Computed values

Hg2Ga2S3Se (Cm) by MS-B86bl => density of states within about 0.2 eV of the Fermi level 0.376 states/eV per atom
BaAgInSn2 (Imm2, #44) by LDA (VWN) => density of states within about 0.2 eV of the Fermi level 0.342 states/eV per atom
B4AlN2As3 (R3m, #160) by SCAN+rVV10 => density of states within about 0.2 eV of the Fermi level 0.037 states/eV per atom
ZrTa3Al2C2 (P3m1, #156) by r2SCAN meta-GGA => density of states within about 0.2 eV of the Fermi level 0.323 states/eV per atom
NbMo5Ir2 (P-4m2, #115) by vdW-DF => density of states within about 0.2 eV of the Fermi level 1.176 states/eV per atom
V3Zn4 (P6/mmm) by r²SCAN+SOC => density of states within about 0.2 eV of the Fermi level 0.619 states/eV per atom
Ba2MnZn2As2O2 (I4/mmm, #139), biaxially strained by +0.5% in the (001) plane by r2SCAN meta-GGA => density of states within about 0.2 eV of the Fermi level 0.051 states/eV per atom, spin polarisation near the Fermi level 45.47 %, largest spin moment on one atom 4.190 μB, energy relative to the unstrained cell 0.500 meV/atom, mean in-plane stress, positive in tension 0.824 GPa
Ti2GaN (R3m), on the lattice of Ti2AlN by rSCAN => density of states within about 0.2 eV of the Fermi level 0.448 states/eV per atom, mean Fermi velocity 3.512 10⁵ m/s